Calculated properties

| Crystal | Space group | System | Theory | Remark | Result |
|---|---|---|---|---|---|
| isolated neutral Mg–Bi diatomic system | - | putative electronic ground state | scalar-relativistic r²SCAN | - | energy of the second-lowest electron configuration found relative to the lowest at r = 2.4 Å 0.17 eV; energy of the second-lowest electron configuration found relative to the lowest at r = 2.6 Å 0.18 eV |
| gaseous Mn(hfac)2 | - | hfac: hexafluoroacetylacetonato | PBE0-D3(BJ) | - | total dipole moment 0.01 D; ε_HOMO -7.75 eV; calculated HOMO/LUMO gap, ΔEH-L 4.30 eV; E_ZPVE 352.9 kJ mol⁻¹; S°_298 739 J/(mol K); harmonic wavenumber of the strongest infrared band 1242 cm-1 |
| the reaction Ir(CH2CHCH2)2* → Ir(CH2CHCH2)* + CH2CHCH2* on Ir(111) | - | - | harmonic transition-state theory on optB88-vdW//rev-vdW-DF2 | the same calculation in rev-vdW-DF2 missed its lab check on barriers; the saddle is mainly another motion than the bond's breaking | log10 k_fwd (s⁻¹) at 200 °C 7.0; log10 k_fwd (s⁻¹) at 300 °C 8.0; log10 k_fwd (s⁻¹) at 400 °C 8.8; log10 of the reverse reaction rate per site in s⁻¹ at unit coverages and 300 °C 5.3 |
| gaseous GaCl2(PH3) | - | name: dichloro(phosphine)gallium | PBE0-D3(BJ)//ωB97X-D3(BJ) | not checked against measurements | vertical ionization energy 7.97 eV; adiabatic ionization energy 6.72 eV; vertical EA 1.61 eV; adiabatic electron affinity (optimised anion fragmented but still loosely held together) 2.61 eV; anion VDE (anion is a weakly bound complex of fragments) 3.50 eV |
| gaseous AlMe(OH)2 | - | name: dihydroxo(methyl)aluminium | r²SCAN-D4//ωB97X-D3(BJ) | not checked against measurements | vertical ionization energy 10.38 eV; adiabatic ionization energy 9.52 eV |
| OH-covered SiO2 (101) surface (α-cristobalite model) with 4.9 (Si-O)3Si-OH groups per nm² | - | etch step (*O)3SiF + HF(g) + H2O(g) → (*O)2SiF2 + *OH + H2O(g) (HF breaking the Si-O back bond, with H2O as the proton's relay), 1.63 nm^2 surface supercell | r²SCAN+rVV10 | - | lower bound on the imaginary frequency of the transition state 258 cm-1 |
| surface-bound HCHO on aluminum-terminated RuAl(100) | - | - | r²SCAN+rVV10//rev-vdW-DF2 | the same calculation in rev-vdW-DF2 missed its lab check | adsorption energy (negative values indicate binding) -1.84 eV; ΔE_form with CH4, H2O and H2 gases as the energy reference 0.77 eV |
| wurtzite BeO | P63mc | Ta on Be's site | DD-RSH-CAM | not converged with the cell's size; spin-orbit coupling matters here, and is left out; less sure for a partly filled d or f shell; the host's gap may be too wide | ε(-1/-3) − Ev 9.49 eV; Ec − ε(-1/-3) 2.19 eV; ε(-3/-4) − Ev 10.40 eV; Ec − ε(-3/-4) 1.27 eV |
| Σ49 (853)[-111] symmetric tilt grain boundary in diamond-cubic Si | - | - | HSE06 hybrid DFT | not checked against measurements; a lower structure may exist; may depend on the cell's size | grain-boundary energy, γGB 0.879 J m-2 |
| amorphous-phase InGaZnO4 | - | hydroxyl's O at an O vacancy holding two H (charge +2) | r²SCAN ΔSCF | a learned potential made the glass; without the cell's charged background, about 0.2 eV higher per unit of positive charge; some sites aren't minima in HSE06; some sites include a lasting rearrangement of the glass | average O 1s chemical shift from the mean oxygen binding energy in the defect-free film (15 sites) 1.43 eV; O 1s chemical shift with respect to the average O 1s binding energy in the defect-free film, lowest of 15 sites 0.47 eV; O 1s chemical shift with respect to the average O 1s binding energy in the defect-free film, highest of 15 sites 2.00 eV; average O 1s BE shift for the 4 sites with 1 In and 1 Ga nearest neighbors (vs. the O mean in the defect-free film) 1.26 eV; O 1s core-level shift (CLS) averaged over the 3 sites with 1 In, 1 Ga and 1 Zn as bonded neighbours, referenced to the mean O binding energy in the defect-free film 1.62 eV |
| free-standing (110) slab of monoclinic (P21/c) Hf0.5Zr0.5O2 with 5 cation layers | - | alternately stacked hafnium and zirconium planes, uncoated | HSE06 on r²SCAN+rVV10 geometries | not checked against measurements | surface energy (mean of both faces) 1.6 J m-2; energy with respect to the bulk monoclinic (P21/c) phase 784.9 meV per cation; parent-crystal ΔE vs. bulk monoclinic (P21/c) 0.1 meV per cation; vacuum-level difference ΔE_vac between the two sides (absolute value) 0.09 eV |
| La2O3 (bulk) | P-3m1 | etch reaction 1/2 La2O3(s) + 3 HCl(g) + 2 PMe3(g) → LaCl3(PMe3)2(g) + 1.5 H2O(g) | rev-vdW-DF2//r²SCAN+rVV10 | only r2SCAN+rVV10 has a lab check's verdict; the last uptake includes an O atom's return to its site | overall reaction energy per removed atom -1.54 eV |
| electron-attachment-induced fragmentation of vapor-phase SbH2(SH) into SbH(SH)⁻ and neutral H | - | - | ωB97M-V//ωB97X-D3(BJ) | not checked against measurements | thermochemical threshold Eth(0 K) 1.14 eV |
| Ru(0001)-p(2×2)-O (θ = 1/4, hcp sites) | - | surface Ru atom (bonded to 9 Ru, and to O and C of the adsorbate; 1.2 Å below the adsorbate-free surface's top heavy atom; one of 3 alike) beside intact adsorbed tricarbonyl(2,3-dimethylbutadiene)ruthenium, coverage 0.99 × 10¹⁴ cm⁻² | r²SCAN+rVV10 | at best metastable, as a reacted form is lower | shortest Ru-Ru bond distance 2.55 Å; longest Ru–Ru bond length 2.75 Å; bond length between surface Ru and adsorbate O 2.14 Å; bond length between surface Ru and adsorbate C 2.17 Å |
| CH2CCH2* + O* → CH2CCH* + OH* step on the (111) surface of Mo | - | - | harmonic transition-state theory on optB88-vdW//rev-vdW-DF2 | the same calculation in rev-vdW-DF2 missed its lab check on barriers | common logarithm of the rate constant of the forward reaction in s⁻¹ per site, at 200 °C and unit coverages 2.8; common logarithm of the rate constant of the forward reaction in s⁻¹ per site, at 300 °C and unit coverages 4.5; common logarithm of the rate constant of the forward reaction in s⁻¹ per site, at 400 °C and unit coverages 5.8; log10 of the reverse reaction rate per site in s⁻¹ at unit coverages and 300 °C 3.9 |
| reaction 3 Al(CH3)3(g) + TiI4(g) → Al3Ti(s) + 5/2 C2H6(g) + 4 CH3I(g) | - | - | RPBE//rev-vdW-DF2 | this method missed its lab check, putting depositions too far uphill | ΔE_elec of reaction 1.49 eV; ΔrG at 200 °C, pi = 1 bar for every gas 1.17 eV; ΔrG at 300 °C, pi = 1 bar for every gas 1.06 eV; ΔrG at 400 °C, pi = 1 bar for every gas 0.97 eV |
| amorphous Al2O3 film surface with an areal OH density of 7.2/nm² | - | reaction O-[C3H9Si]* + Mo(NtBu)2(NMe2)2 → O-Mo(NtBu)2(NMe2)* + [C3H9Si]NMe2 (Mo(NtBu)2(NMe2)2 = bis(tert-butylimido)bis(dimethylamido)molybdenum) at a full inhibitor layer of (dimethylamino)trimethylsilane (bound by SiMe3(NMe2) + H* → SiC3H9* + C2H7N; 2.7 per nm²), less one molecule per cell,, 10 Pa gas pressure, 1.11 nm² cell | transition-state theory on ωB97M-V//r²SCAN+rVV10 | not checked against measurements; crowded by its periodic images; one patch of a glass that a learned potential made; the slab has a lower form; with estimated vibrations | log10 of the first-order rate constant for reaction of the adsorbed species, in s⁻¹, at 250 °C -4.5 |
| the gas-phase dissociative ionization e⁻ + SiH3(OPh) → SiH2(OPh)⁺ + H + 2 e⁻ | - | - | B2GP-PLYP-D3(BJ)//ωB97X-D3(BJ) | not checked against measurements | thermochemical threshold Eth(0 K) 10.81 eV |
| gaseous Fe(iPr-amd) | - | name: (N,N'-diisopropylacetamidinato)iron | ωB97M-V//ωB97X-D3(BJ) | a ground state's spin is unsure | multiplicity of the electronic ground state 6 |
| amorphous In-Ga-Zn-O (In:Ga:Zn = 2:1:2) | - | Zn atom (bonded to 4 O; 3.74 Å from the defect) at interstitial H (charge -1; as a hydroxyl; nearest metals Ga at 2.5 Å, Ga at 2.6 Å, Zn at 2.7 Å, Zn at 2.7 Å and Zn at 3.0 Å) | r2SCAN meta-GGA | not checked against measurements; a learned potential made the glass; it may ionize in a larger cell; metals trap two of the electrons, and in HSE06 such forms are almost never as stable as charge +1; includes a lasting rearrangement of the glass; without the cell's charged background, about 0.2 eV higher per unit of positive charge; with the core hole its sign may differ | initial-state ΔBE(Zn 1s) vs. the Zn mean in the defect-free film 0.04 eV; Zn 1s binding energy shift in the initial-state approximation, relative to the same atom without the defect -0.43 eV |
| wurtzite GaN doped with Zr (18.8% of cation sites), charge-compensated by cation vacancies (6.25% of cation sites) | - | zero external stress, random alloy modelled by one Ga36Zr9N48 SQS | r²SCAN+rVV10 | not checked against measurements | squared thickness-mode coupling factor k_t² 0.9 % |
| gaseous MoCp2(NH2) | - | name: amidobis(cyclopentadienyl)molybdenum | ωB97M-V//ωB97X-D3(BJ) | - | ΔE_relax (cation, neutral geometry → cation geometry) -0.22 eV |
| reaction AlFBr(g) + e⁻ → AlF(g) + Br⁻(g) | - | - | CCSD(T)//ωB97X-D3(BJ) | not checked against measurements | thermochemical threshold Eth(0 K) -1.10 eV |
| gas-phase dissociative ionization e⁻ + Bi(vinyl)2 → Bi(vinyl)⁺ + C2H3 + 2 e⁻ | - | - | B2GP-PLYP-D3(BJ)//ωB97X-D3(BJ) | not checked against measurements | thermochemical threshold Eth(0 K) 9.58 eV |
| dissociation of adsorbed SiH3F into adsorbed SiH2F and H on Si/Ti-terminated C54 TiSi2(131) (a < b < c setting) | - | - | r²SCAN+rVV10//rev-vdW-DF2 | the same calculation in rev-vdW-DF2 missed its lab check | ETS − EIS, with the adsorbed reactant as initial state 0.12 eV; energy of the activated complex relative to the reactant in the gas phase -1.29 eV |
| cleavage of the Mn(CO)4–Br bond in gas-phase MnBr(CO)4 | - | - | ωB97M-V//ωB97X-D3(BJ) | not checked against measurements; a ground state's spin is unsure | energy required to break the bond at T = 0 K 3.45 eV |
| amorphous In-Ga-Zn oxide (In:Ga:Zn = 4:1:1) | - | Ga atom (bonded to 5 O at 1.85 to 2.07 Å) (the higher in coupling of 2 such), defect-free, quenched sample 2 | LAK on r²SCAN geometries | such values missed their lab check; a learned potential made the glass | ⁷¹Ga quadrupole coupling C_Q (eQV_zz/h) -12.1 MHz |
| unsupported (101) nanosheet comprising 8 cationic layers of orthorhombic Pca21-HfO2 | - | polar along c, each face carrying 1 H2O per 36 Å² surface cell | PBEsol on r²SCAN+rVV10 geometries | not checked against measurements | parent-crystal ΔE vs. bulk monoclinic (P21/c) 60.0 meV per cation |
| thermal ALD, film: Al3Ta, starting surface: Al3Ta(110), Al-terminated, pulse sequence: TaI5, Al(C2H5)3 | - | doses: 10 Pa for 2 s then 100 Pa for 10 s, with 5 s purges | a mean-field microkinetic model on RPBE//rev-vdW-DF2 (worse than guessing on published processes) | this model missed its lab check; growth from the precursor alone may be false; no growth of Al3Ta; that may be false, as this functional puts deposition too far uphill | net Al GPC at 100 °C 0.00 atoms/nm²; net Ta GPC at 100 °C 0.00 atoms/nm² |
| metathesis reaction Al(CH3)2Cl + SiH2Cl2 → Al(CH3)Cl2 + SiH2ClCH3 in the gas phase | - | - | transition-state theory with Eckart tunneling on PW6B95-D3(BJ)//ωB97X-D3(BJ) | not checked against measurements | log10 k_HPL at 100 °C (k in cm³/molecule/s) -25.0; log10 k_HPL at 200 °C (k in cm³/molecule/s) -23.0; log10 k_HPL at 300 °C (k in cm³/molecule/s) -21.6; log10 k_HPL at 400 °C (k in cm³/molecule/s) -20.6 |
| the gas-phase dissociative electron attachment e⁻ + YCl2(OMe) → YCl(OMe)⁻ + Cl | - | - | r²SCAN-D4//ωB97X-D3(BJ) | not checked against measurements | thermochemical threshold Eth(0 K) 4.41 eV |
| W (110), bare | - | reaction [S]* + Mo(NtBu)2(NMe2)2 → NMe2* + [S]Mo(NtBu)2(NMe2)* (Mo(NtBu)2(NMe2)2 = bis(tert-butylimido)bis(dimethylamido)molybdenum) at a full inhibitor layer of butanethiol (bound by BuSH → C4H9* + S* + ½ H2; 2.7 per nm²), 10 Pa gas pressure, 1.48 nm² cell | transition-state theory on r²SCAN+rVV10 | not checked against measurements; an unconfirmed saddle; with estimated vibrations | log10 of the frequency factor for reaction of the adsorbed molecule in s⁻¹ at 250 °C 9.3; log10 of the first-order rate constant for reaction of the adsorbed species, in s⁻¹, at 250 °C -7.7 |